## gas-phase ion-pair formation e⁻ + TeH(OMe) → Te(OMe)⁺ + H⁻ + e⁻
B2GP-PLYP-D3(BJ)//ωB97X-D3(BJ) results
remark: not checked against measurements
thermochemical threshold at 0 K: 10.24 eV

## process C2F2(g) + e⁻ → C2F(g) + F⁺(g) + 2e⁻, parent molecule: difluoroacetylene
PBE0-D3(BJ)//ωB97X-D3(BJ) results
thermochemical threshold at 0 K: 22.81 eV

## gas-phase dissociative ionization e⁻ + Si(tBu)F3 → Si(tBu)F2 + F⁺ + 2 e⁻
ωB97M-V//ωB97X-D3(BJ) results
remark: not checked against measurements
thermochemical threshold at 0 K: 24.45 eV

## gas-phase dissociative ionization e⁻ + Ni(CO)2(py) → Ni(CO)(py)⁺ + CO + 2 e⁻, py: pyridine
B2GP-PLYP-D3(BJ)//ωB97X-D3(BJ) results
remark: not checked against measurements; the double hybrid and the other functionals disagree
thermochemical threshold at 0 K: 9.01 eV

## the gas-phase dissociative electron attachment e⁻ + AlBr3(thf) → AlBr2(thf) + Br⁻, thf: tetrahydrofuran
PBE0-D3(BJ)//ωB97X-D3(BJ) results
remark: not checked against measurements
thermochemical threshold at 0 K: 1.22 eV

## gas-phase dissociative electron attachment e⁻ + Hf(NEtMe)2 → Hf(NEtMe) + NEtMe⁻
ωB97M-V//ωB97X-D3(BJ) results
remark: not checked against measurements
thermochemical threshold at 0 K: 3.21 eV

## the gas-phase dissociative electron attachment e⁻ + ClO3F → ClO2F + O⁻
CCSD(T)//ωB97X-D3(BJ) results
remark: not checked against measurements
thermochemical threshold at 0 K: 0.72 eV

## dipolar dissociation (DD) channel e⁻ + Sb(CF3)Cl2 → Cl⁻ + [Sb(CF3)Cl]⁺ + e⁻ (gas phase)
r2SCAN-D4//ωB97X-D3(BJ) results
remark: not checked against measurements
thermochemical threshold at 0 K: 8.55 eV

## dissociative electron ionisation of isolated Si(CF3)4 (products: Si(CF3)3, CF3⁺, 2 e⁻)
r2SCAN-D4//ωB97X-D3(BJ) results
remark: not checked against measurements
thermochemical threshold at 0 K: 12.37 eV

## process OsOF(g) + e⁻ → OsO(g) + F⁺(g) + 2e⁻
CCSD(T)//ωB97X-D3(BJ) results
remark: not checked against measurements; some of this molecule's thresholds have a large triples correction; a ground state's spin is unsure; lacks the spin-orbit correction
thermochemical threshold at 0 K: 22.88 eV

## dipolar dissociation (DD) channel e⁻ + RuBr(CO)2 → Br⁻ + [Ru(CO)2]⁺ + e⁻ (gas phase)
ωB97M-V//ωB97X-D3(BJ) results
remark: not checked against measurements
thermochemical threshold at 0 K: 7.40 eV

## gas-phase dissociative ionization e⁻ + AsHMe2 → AsMe2⁺ + H + 2 e⁻
r2SCAN-D4//ωB97X-D3(BJ) results
remark: not checked against measurements
thermochemical threshold at 0 K: 10.92 eV

## gas-phase dissociative ionization e⁻ + SiH3(NEtMe) → SiH3 + NEtMe⁺ (rearranged) + 2 e⁻
CCSD(T)//ωB97X-D3(BJ) results
remark: not checked against measurements
thermochemical threshold at 0 K: 9.03 eV

## the gas-phase dissociative electron attachment e⁻ + GeMe3(acac) → GeMe2(acac) + CH3⁻, acac: acetylacetonato
B2GP-PLYP-D3(BJ)//ωB97X-D3(BJ) results
remark: not checked against measurements
thermochemical threshold at 0 K: 2.51 eV

## the gas-phase dissociative electron attachment e⁻ + Ga(OH) → Ga⁻ + OH
B2GP-PLYP-D3(BJ)//ωB97X-D3(BJ) results
remark: not checked against measurements; an atom's spin-orbit lowering may be too small
thermochemical threshold at 0 K: 4.53 eV

## the gas-phase ion-pair formation e⁻ + SiCl2 → SiCl⁺ + Cl⁻ + e⁻
r2SCAN-D4//ωB97X-D3(BJ) results
remark: not checked against measurements
thermochemical threshold at 0 K: 8.34 eV